First-principles data

We ran r²SCAN+rVV10 on La₈Ge₃Se₅(101̄1) (R3̄m, No. 166) (terminated by GeSe (out of GeSe₃), with 4 La beneath and, on the other side, terminated by 2 Se (out of GeSe₃), with 4 La beneath) and found that its mean specific surface energy is 1.42 J/m2 and its mean direction-averaged surface stress (tensile positive) is -0.1 N/m.
When SrRh₆SiAs₃(101̄0) (P6̄m2, No. 187) (terminated by 2 As, with Rh beneath and, on the other side, Rh-terminated, with 2 Rh beneath) is calculated with DFT (r2SCAN), the mean specific surface energy is 1.36 J/m2 and the mean direction-averaged surface stress (tensile positive) is 0.2 N/m.